{"compound": "molybdenum monocarbide", "space_group": "P-6m2", "system": "diffusion of interstitial magnesium", "method": "r2SCAN", "Bader atomic charge of magnesium in the transition-state configuration [e]": 1.49, "m_Mg at the TS [Bohr magnetons]": 0, "defect relaxation volume in the saddle-point configuration [Å^3]": 15.1, "d_min(Mg-C) at the TS [Å]": 2.01, "d_min(Mg-Mo) at the TS [Å]": 2.25}
{"compound": "rutile titanium dioxide", "system": "(H_i–Mg_Ti) defect complex, charge -1, atom: Mg with 6 O at 2.02 to 2.07 Å, part of the defect", "method": "r2SCAN", "net Bader charge on Mg in the ground state [e]": 1.69}
{"compound": "Ti2CN", "space_group": "I4_1/amd", "system": "point defect Mg_i, ordered alloy", "method": "r2SCAN", "Bader charge on Mg [e]": 1.58, "local magnetic moment on Mg [Bohr magnetons]": 0, "relaxation volume ΔV_rel [Å^3]": 19.7, "shortest Mg-N interatomic distance [Å]": 1.90, "shortest Mg-C interatomic distance [Å]": 1.99, "shortest Mg-Ti interatomic distance [Å]": 2.20}
{"compound": "monoclinic hafnium oxide", "space_group": "P2_1/c", "system": "(Ti_Hf–Mg_Hf) defect complex, charge -2, atom: Mg with 7 O at 2.07 to 2.49 Å, part of the defect", "method": "r2SCAN", "net Bader charge on Mg in the ground state [e]": 1.71}
{"compound": "IrSi", "space_group": "Pnma", "system": "Mg on Ir's site", "method": "r2SCAN", "Bader charge on Mg [e]": 1.63, "local magnetic moment on Mg [Bohr magnetons]": 0, "relaxation volume ΔV_rel [Å^3]": 5.5, "shortest Mg-Si interatomic distance [Å]": 2.55, "shortest Mg-Ir interatomic distance [Å]": 2.71}